Computed values

orthorhombic Fr$_{2}$CoO$_{3}$ (francium cobalt oxide) [No. 63] / r²SCAN+U / mean atomic volume: 23.6 A^3/atom
C42Bi2O3 [P3] / r²SCAN+rVV10 / mean atomic volume: 10.9 A^3/atom